- an O vacancy with added F near the interface of orthorhombic Hf0.5Zr0.5O2(100) on amorphous SiO2, 0.3 Å into the orthorhombic Hf0.5Zr0.5O2 from interface 1: TASK (remark: one site in one model; a metastable level in HSE06; the same calculation in HSE06 missed its lab check) trap level E_t(0/-1) referenced to E_V of orthorhombic Hf0.5Zr0.5O2 5.15 eV